| Crystal | Case | Functional | Remark | Quadrupole coupling C_Q of ⁷¹Ga [MHz] | Field-gradient asymmetry η |
|---|---|---|---|---|---|
| amorphous InGaZnO4 (a-InGaZnO4) | Ga atom (with a share of the trapped electrons; neighbours O at 1.84, 1.84 and 1.94 Å; nearest metal Ga at 2.60 Å; 2.92 Å from the defect) at an O vacancy holding one H (charge -1; as H on metal; the missing O was bonded to 1 In, 1 Ga and 1 Zn; nearest metals Zn at 2.0 Å, In at 2.1 Å, Ga at 2.2 Å, Ga at 2.6 Å and Ga at 2.9 Å) | r2SCAN | such values missed their lab check; a learned potential made the glass; it may ionize in a larger cell; metals trap two of the electrons, and in HSE06 such forms are almost never as stable as charge +1 | 26.2 | 0.88 |